crystal & case & theory & remark & result \\
\hline
amorphous phase of In-Ga-Zn-O with 3:2:1 cation stoichiometry & O atom (bonded to 2 In and 1 Ga; 2.77 Å from the defect) at an O vacancy (charge +2; the missing O was bonded to 1 In and 2 Ga; nearest metals Ga at 1.7 Å, In at 2.3 Å, Ga at 2.9 Å, Ga at 3.0 Å and In at 3.5 Å) & DFT (r2SCAN) & such values missed their lab check; a learned potential made the glass; the sign means little, as η is near 1 & NQCC C_Q for ¹⁷O -3.05 MHz; EFG tensor asymmetry 0.94 \\
amorphous gallium-zinc oxide (5:1 Ga:Zn) & O atom (bonded to 2 Ga and 1 Zn; 3.12 Å from the defect) at interstitial H (charge -1; as a hydroxyl; nearest metals Ga at 2.4 Å, Ga at 2.5 Å, Ga at 2.6 Å, Ga at 2.6 Å and Ga at 2.9 Å) & DFT (r2SCAN) & such values missed their lab check; a learned potential made the glass; metals trap two of the electrons; includes a lasting rearrangement of the glass & NQCC C_Q for ¹⁷O 5.32 MHz; EFG tensor asymmetry 0.78 \\
amorphous phase of In-Ga-Zn-O with 2:3:1 cation stoichiometry & O atom (bonded to 2 In and 1 Ga; 2.96 Å from the defect) at an O vacancy with one H 2.5 Å away (charge -1; as H on metal; the missing O was bonded to 2 In, 1 Ga and 1 Zn; the metals nearest to the vacant site are In at 1.6 Å, Ga at 1.7 Å, Zn at 2.3 Å, In at 2.6 Å and In at 3.5 Å) & DFT (r2SCAN) & such values missed their lab check; a learned potential made the glass; metals trap two of the electrons, and in HSE06 such forms are almost never as stable as charge +1 & NQCC C_Q for ¹⁷O 4.96 MHz; EFG tensor asymmetry 0.67 \\
amorphous InGaZnO4 & O atom (bonded to 2 Ga and 1 Zn; 3.03 Å from the defect) at an O vacancy with one H 2.2 Å away (charge -1; as H on metal; the missing O was bonded to 1 In, 1 Ga and 1 Zn; the metals nearest to the vacant site are In at 1.6 Å, Ga at 1.7 Å, Zn at 2.5 Å, Zn at 2.7 Å and Ga at 3.7 Å) & DFT (r2SCAN) & such values missed their lab check; a learned potential made the glass; metals trap two of the electrons, and in HSE06 such forms are almost never as stable as charge +1 & NQCC C_Q for ¹⁷O 4.71 MHz; EFG tensor asymmetry 0.47 \\
amorphous phase of In-Ga-Zn-O with 1:4:1 cation stoichiometry & O atom (bonded to 2 In and 1 Ga; 3.11 Å from the defect) at an O vacancy (charge +2; the missing O was bonded to 2 Ga and 1 Zn; nearest metals Ga at 2.0 Å, Ga at 2.3 Å, Ga at 2.6 Å, Zn at 2.7 Å and In at 3.4 Å) & LAK on r²SCAN geometries & such values missed their lab check; a learned potential made the glass; includes a lasting rearrangement of the glass & NQCC C_Q for ¹⁷O 5.96 MHz \\
amorphous indium-gallium oxide (1:1 In:Ga) & O atom (bonded to 2 In and 1 Ga; 3.47 Å from the defect) at an O vacancy holding one H (charge -1; as H on metal; the missing O was bonded to 1 In and 2 Ga; nearest metals Ga at 1.7 Å, In at 2.0 Å, Ga at 3.0 Å, Ga at 3.5 Å and Ga at 3.5 Å) & HSE06 on r²SCAN geometries & such values missed their lab check; a learned potential made the glass; it may ionize in a larger cell; metals trap two of the electrons, and in HSE06 such forms are almost never as stable as charge +1; includes a lasting rearrangement of the glass & NQCC C_Q for ¹⁷O 6.60 MHz \\
amorphous indium-zinc oxide (2:1 In:Zn) & O atom (of a hydroxyl; neighbours Zn at 1.98 Å (which has 4 O), Zn at 2.22 Å (5 O), In at 2.28 Å (6 O); H at 0.990 Å; 0.99 Å from the defect) at interstitial H (charge -1; as a hydroxyl; nearest metals Zn at 2.1 Å, Zn at 2.4 Å, In at 2.7 Å, In at 2.8 Å and In at 2.9 Å) & LAK on r²SCAN geometries & such values missed their lab check; a learned potential made the glass; it may ionize in a larger cell; metals trap two of the electrons, and in HSE06 such forms are almost never as stable as charge +1 & NQCC C_Q for ¹⁷O -5.37 MHz; EFG tensor asymmetry 0.36 \\
amorphous Ga-Zn oxide (Ga:Zn = 2:1) & O atom (bonded to 3 Ga at 1.86 to 1.95 Å) (the lower in coupling of 2 such), defect-free, quenched sample 5 & r²SCAN with semicore states & such values missed their lab check; a learned potential made the glass & NQCC C_Q for ¹⁷O 4.86 MHz \\
amorphous indium-gallium oxide (1:2 In:Ga) & O atom (bonded to 2 In and 1 Ga at 1.78 to 2.13 Å), melt-quench model no. 3, without defects & LAK on r²SCAN geometries & such values missed their lab check; a learned potential made the glass & NQCC C_Q for ¹⁷O 5.98 MHz \\
amorphous indium-zinc oxide (5:1 In:Zn) & O atom (bonded to 4 In; 2.50 Å from the defect) at an O vacancy with one H 2.8 Å away (charge -1; as H on metal; the missing O was bonded to 3 In; the metals nearest to the vacant site are In at 1.5 Å, In at 1.9 Å, In at 2.3 Å, In at 2.8 Å and In at 3.4 Å) & HSE06 on r²SCAN geometries & such values missed their lab check; a learned potential made the glass; metals trap two of the electrons, and in HSE06 such forms are almost never as stable as charge +1 & NQCC C_Q for ¹⁷O -1.98 MHz \\
amorphous gallium-zinc oxide (1:1 Ga:Zn) & O atom (bonded to 1 Ga and 3 Zn; 2.99 Å from the defect) at interstitial H (charge -1; as H on metal; nearest metals Zn at 1.6 Å, Zn at 1.8 Å, Ga at 3.1 Å, Ga at 3.2 Å and Zn at 3.3 Å) & HSE06 on r²SCAN geometries & such values missed their lab check; a learned potential made the glass; usually not the lowest form at this charge & NQCC C_Q for ¹⁷O 2.47 MHz \\
amorphous indium-zinc oxide (1:5 In:Zn) & O atom (neighbours Zn at 1.91 Å (which has 4 O), In at 2.11 Å (5 O), In at 2.14 Å (5 O); 2.6 Å from the defect) at an O vacancy holding two H (charge 0; as two H on metals; the missing O was bonded to 4 Zn; nearest metals Zn at 1.7 Å, Zn at 2.0 Å, Zn at 2.1 Å, Zn at 2.6 Å and In at 3.1 Å) & HSE06 on r²SCAN geometries & such values missed their lab check; a learned potential made the glass & NQCC C_Q for ¹⁷O 3.72 MHz; EFG tensor asymmetry 0.53 \\
amorphous phase of In-Ga-Zn-O with 1:3:6 cation stoichiometry & O atom (bonded to 1 Ga and 2 Zn at 1.82 to 1.93 Å), melt-quench model no. 7, without defects & LAK on r²SCAN geometries & such values missed their lab check; a learned potential made the glass & NQCC C_Q for ¹⁷O 4.68 MHz \\
amorphous Ga-Zn oxide (Ga:Zn = 1:2) & O atom (bonded to 1 Ga and 3 Zn; 3.94 Å from the defect) at an O vacancy (charge 0; the missing O was bonded to 1 Ga and 3 Zn; nearest metals Zn at 1.7 Å, Zn at 1.8 Å, Zn at 1.9 Å, Ga at 3.0 Å and Zn at 3.2 Å) & HSE06 on r²SCAN geometries & such values missed their lab check; a learned potential made the glass; includes a lasting rearrangement of the glass & NQCC C_Q for ¹⁷O -2.95 MHz \\
amorphous indium-zinc oxide (1:2 In:Zn) & O atom (neighbours In at 2.14 Å (which has 5 O), In at 2.14 Å (6 O), In at 2.16 Å (6 O); 2.52 Å from the defect) at interstitial H (charge -1; as H on metal; nearest metals Zn at 1.6 Å, In at 2.2 Å, Zn at 2.4 Å, In at 3.1 Å and Zn at 3.1 Å) & LAK on r²SCAN geometries & such values missed their lab check; a learned potential made the glass; usually not the lowest form at this charge; the sign means little, as η is near 1 & NQCC C_Q for ¹⁷O -5.68 MHz; EFG tensor asymmetry 0.97 \\